Simulation summary

When fluorite-type nickel disilicide (-0.75% biaxial strain in the (110) plane) is calculated with r2SCAN, the lowest optical phonon at the zone centre (negative if imaginary) is 317.4 cm⁻¹, the electron-phonon coupling constant λ is 0.270 and the electrons' mean free path at 300 K is 14.10 nm. We ran PBEsol on CaPtCu4 (P-6m2) and found that its lowest optical phonon at the zone centre (negative if imaginary) is 99.28 cm⁻¹, its resistivity from phonons at 300 K (in the basal plane) is 8.470 μΩ cm, its resistivity from phonons at 300 K (along c) is 7.085 μΩ cm, its electron-phonon coupling constant λ is 0.172 and its electrons' mean free path at 300 K is 19.67 nm. We ran rVV10 on F8HfSn2 (C2/m) and found that its formation energy is -3.1 eV/atom. We ran LDA on antifluorite dimagnesium carbide (remark: without LO-TO splitting) and found that its highest zone-center phonon is 421 cm-1. We ran GFN1-xTB (tight binding) on GeSi5 (Imm2) (-1.5% uniaxial strain along [010]) and found that its energy relative to the unstrained cell is 1.911 meV/atom and its uniaxial stress, positive in tension is -1.833 GPa. We ran HSE06 on AgF2Na (P6_3/mmc) and found that its calculated smallest direct gap is 3.796 eV. We ran HSE06 on AgBaCuO2 (C2/c) and found that its density is 6.391 g/cm³, its mean distance to the nearest neighbour is 2.031 Å, its lattice constant a is 8.279 Å, its lattice constant b is 8.257 Å, its lattice constant c is 6.482 Å and its β of the conventional cell is 126.9 °. When Cu4GeS8SiZn2 (Pm) is calculated with HISS, the electron effective mass is 0.29 m_e. We ran MACE-MPA-0 (machine-learned potential) on Al2GaN4Sc (P3m1) and found that its volume is 12 Å³/atom. When Co2PbSc (Fm-3m) is calculated with PBEsol, the bulk modulus is 143 GPa. We ran HSE06 on K3AuC4N4 (R3c) and found that its calculated band gap is 5.7 eV. We ran PET-OMAD-S (machine-learned potential) on Al2GaN2P (P3m1) and found that its volume is 13 Å³/atom. When AlAu2BSe4 (I-4) is calculated with PET-MAD-S 1.6 (machine-learned potential), the lowest optical phonon at the zone centre (negative if imaginary) is -35.70 cm⁻¹. We ran LDA (VWN) on Co4HfZrGe4 (Cmmm) and found that its density of states within about 0.4 eV of the Fermi level is 0.720 states/eV per atom. We ran HSE06 on BaLaO6RuSr (R3) (+3% uniaxial strain along [11-20]) (remark: not the ground state) and found that its lowest optical phonon at the zone centre (negative if imaginary) is 51.68 cm⁻¹. We ran r2SCAN on CuMnNi (I4mm) (remark: without LO-TO splitting) and found that its highest zone-center phonon is 256 cm-1. We ran r2SCAN+D3(BJ) on HfS4Si (I4_1/amd) and found that its calculated band gap is 2.1 eV. When Cu2Ga2ScY (P-3m1) (at 6 GPa) is calculated with HSEsol (remark: without LO-TO splitting), the highest zone-center phonon is 265 cm-1. We ran r2SCAN+D3(BJ) on HfSe2 (hafnium diselenide) (R-3m) (+1.5% biaxial strain in the (0001) plane) and found that its energy relative to the unstrained cell is 4.940 meV/atom and its mean in-plane stress, positive in tension is 2.064 GPa. We ran LDA on MgHg2SSe2 (P3m1) and found that its density of states within about 0.2 eV of the Fermi level is 0.413 states/eV per atom. When Fe2In3Mn (Cmmm) is calculated with LDA (remark: doubtful: it includes the strain energy of another functional's geometry), the formation energy is 0.3 eV/atom. We ran non-SCC DFTB (tight binding) on beta-cristobalite silica (I-42d) (+4.5% biaxial strain in the (110) plane) and found that its lowest optical phonon at the zone centre (negative if imaginary) is 109.8 cm⁻¹. We ran SevenNet-0 (machine-learned potential) on Al4BN5 (R3m) and found that its elastic constant C11 is 249.1 GPa, its elastic constant C12 is 275.1 GPa, its elastic constant C13 is 112.5 GPa, its elastic constant C33 is 499.5 GPa and its elastic constant C44 is 75.34 GPa. When BaMgOS (Cmcm) is calculated with HSE06, the electron effective mass is 0.49 m_e.